Simulation summary

Calculations on a Sn-on-B substitution in ZrB2 (P6/mmm, #191) (Δμi ≤ 0 and vacancy E_f ≥ 0 as the only bounds on the rich limits, no limits from other compounds) with DFT (r2SCAN) (remark: not checked against measurements; may not be converged with the cell's size) yield a dissolution energy of Sn from bulk Sn (Zr-rich) of 5.28 eV and a dissolution energy of Sn from bulk Sn (B-rich) of 6.88 eV.